{"compound": "amorphous Al2O3 film surface with an areal OH density of 7.2/nm²", "system": "reaction O-H* + MoO2Cl2 → O-MoO2Cl* + HCl at a full inhibitor layer of pyrrole (bound by pyrrole + OH* → C4H4N* + H2O; 2.7 per nm²), less one molecule per cell,, slab cell with a surface area of 1.11 nm²", "method": "r²SCAN+rVV10", "remark": "not checked against measurements; one patch of a glass that a learned potential made; the slab has a lower form", "reaction energy (from the separated reactants to the adsorbed products) [eV]": -0.70, "reaction energy (from the separated reactants to the separated products) [eV]": -0.12}
{"compound": "H-transfer step from adsorbed CH3CH2CH2 to the Ru(0001) surface, CH3CH2CH2* → CH3CHCH2* + H*", "method": "optB88-vdW//rev-vdW-DF2", "remark": "not checked against measurements", "reaction energy (each species adsorbed separately) [eV]": -0.46}
{"compound": "TiI4* + AlH3* → AlH3I* + TiI3* step on the (110) surface of Al3Ti with Al termination", "method": "r²SCAN+rVV10//rev-vdW-DF2", "remark": "this method puts whole depositions too far uphill; may include the slab's own magnetism", "reaction energy (each species adsorbed separately) [eV]": -0.10}
{"compound": "SiClCH3* dissociation to CH3* + SiCl* on Si-terminated WSi2(112) (tetragonal phase)", "method": "rev-vdW-DF2", "remark": "not checked against measurements", "reaction energy (each species adsorbed separately) [eV]": -0.12}
{"compound": "surface reaction Ti(C6H6)(NH2)_ads → Ti(NH2)_ads + C6H6_ads at the N/Ti-terminated (100) surface of TiN", "method": "rev-vdW-DF2", "remark": "this method puts whole depositions too far uphill", "reaction energy (each species adsorbed separately) [eV]": 1.73}
{"compound": "the reaction CH2CHCCH2* + O* → CH2CCHCH* + OH* on Rh(111)", "method": "RPBE//rev-vdW-DF2", "remark": "not checked against measurements", "reaction energy (each species adsorbed separately) [eV]": 0.34}
{"compound": "amorphous phase of Si2N2O", "system": "reaction Si-N + H2O → Si-OH + H-N of one molecule with one Si-N bond, for cleavage of one 1.79 Å bond selected for a low transition-state energy, where the attacked Si has 4 N neighbors and the departing N has 3 Si neighbors, with angles of 93° and 156° to the bond at that N", "method": "r²SCAN on r²SCAN+rVV10 geometries", "remark": "the same calculation in r2SCAN+rVV10 missed its lab check on reaction energies; a learned potential made the glass", "reaction energy (from the free gas and the empty glass, negative if favourable) [eV]": -0.97}
{"compound": "Cu2O(100) model of the Cu native oxide, with 5.6 bridging OH sites per nm²", "system": "reaction Ru(dmpd)2 → C14H21Ru* + H* (by C-H scission; Ru(dmpd)2 = bis(2,4-dimethylpentadienyl)ruthenium), slab cell with a surface area of 1.43 nm²", "method": "rev-vdW-DF2//r²SCAN+rVV10", "remark": "not checked against measurements", "reaction energy (from the separated reactants to the adsorbed products) [eV]": 0.50}
{"compound": "RhHCl2* → RhCl2* + H* on Al/Rh-terminated RhAl(110)", "method": "RPBE//rev-vdW-DF2", "remark": "this method puts whole depositions too far uphill", "reaction energy (each species adsorbed separately) [eV]": -0.39}
{"compound": "the reaction MoO2(C2H4)Cl* → MoO2Cl* + C2H4* on Mo(110)", "method": "RPBE//rev-vdW-DF2", "remark": "this method puts whole depositions too far uphill", "reaction energy (each species adsorbed separately) [eV]": -0.39}
{"compound": "amorphous Al2SiO5", "system": "reaction Si-O + NH3 → Si-NH2 + H-O of one molecule with one Si-O bond, at one 1.61 Å bond picked for a low transition state, with the attacked Si bonded to 4 O, and the leaving O to 1 Si and 1 Al at an angle of 122° to the bond", "method": "r²SCAN on r²SCAN+rVV10 geometries", "remark": "the same calculation in r2SCAN+rVV10 missed its lab check on reaction energies; a learned potential made the glass; other bonds change too; the search is unsure in glasses with a metal; the attacked bond doesn't fully break", "reaction energy (from the free gas and the empty glass, negative if favourable) [eV]": 0.62}
{"compound": "SiFI2(ads) → SiFI(ads) + I(ads) on Ni-terminated δ-Ni2Si(100) (axes b < a < c)", "method": "optB88-vdW//rev-vdW-DF2", "remark": "not checked against measurements; an adsorbate has partly split", "reaction energy (each species adsorbed separately) [eV]": -0.57}